DFT results

* GeO8SnZn4 (I-4m2), Bi_Zn defect, 1 in 8: SevenNet-l3i5+D3(BJ) (machine-learned potential) substitutional energy 1.96 eV
* BrI3Mg2 (Pm): TASK harmonic average of the effective mass of holes over crystal directions 0.791 m_e
* Ag3PSe4 (I-42m), Zn_Ag defect (site 1 of 2), 1 in 12: HSE06 computed largest E_g near the Fermi energy 0.550 eV, computed electronic gap between occupied and empty levels 0.000 eV
* Ag4Zn3 (Cmmm): r2SCAN unit-cell edge length a 4.949 Å, lattice constant b 8.572 Å, lattice parameter c 5.308 Å
* N5Ti4 (I4/m), W_Ti defect, 1 in 16: PBEsol substitutional energy 2.13 eV
* Ba2S3Y (P-3m1), (11-20) facet, 12.5 Å film: PBEsol vacuum work function 2.10 eV
* CuRu2Sc3 (P4/mmm): LDA (remark: doubtful: it includes the strain energy of another functional's geometry) formation enthalpy -0.49 eV/atom
* In5IrZr (P4/mmm), neutral Zr_i defect, 28-atom cell, from the pure elements: PBEsol formation energy E_f 0.92 eV
* O3SnSr (C2221), neutral Va_O defect (site 2 of 4), 40-atom cell, from the pure elements: r2SCAN formation energy E_f 4.32 eV
* Pt3GeBi5 (P31m): PET-OMAD-S (machine-learned potential) (remark: without LO-TO splitting) top zone-centre optical mode 213 cm^-1
* CaMg8Al4 (C2/m), neutral Ca-on-Mg antisite (14-fold site), 26-atom cell, from the pure elements: r2SCAN formation energy E_f 0.01 eV
* PtNi3Al4 (I4/mmm), Sn substituting for Al, 1 in 16: vdW-DF2 N(E) within ~0.4 eV of E_F 0.409 states/eV per atom
* Cu2LaO2Te2Y (P4mm), As_Te defect (site 1 of 2), 1 in 8: HSE06 computed largest E_g near the Fermi energy 1.776 eV, computed electronic gap between occupied and empty levels 0.000 eV
* Mg3Pd2RuSn3 (P-62m), Bi_Sn defect, 1 in 9: r2SCAN N(E) within ~0.4 eV of E_F 0.382 states/eV per atom
* CuPdSn2 (P-3m1), (11-20) facet, 8.2 Å film: PBEsol vacuum work function 4.51 eV
* TaP (I41md), Mn substituting for Ta, 25% Mn: LAK (remark: doubtful: the moment doesn't fit the electron count, so bands are partly filled on this k-mesh) M_tot per cell 2.582 Bohr magnetons, maximum spin magnetic moment on a single atom 3.590 Bohr magnetons